Simulation summary

Within rev-vdW-DF2//r2SCAN+rVV10, the reaction ZrBr* + F* + HBr(g) → ZrBr2* + HF(g) at a top Zr atom (originally bonded to 6 F) on β-ZrF₄(1̄11) slab (surface area of 1.80 nm² per cell) (remark: not checked against measurements; a state may be metastable) is found to have a ΔE of ligand uptake of 0.61 eV.
Within rev-vdW-DF2//r2SCAN+rVV10, the reaction Ga(hfac)* + F* + Hhfac(g) → Ga(hfac)2* + HF(g) at a top Ga atom (originally bonded to 5 F) on amorphous GaF3 (1.39 nm² cell) (remark: not checked against measurements; crowded by its periodic images; one site of one small amorphous model) is found to have a ΔE of ligand uptake of 0.27 eV.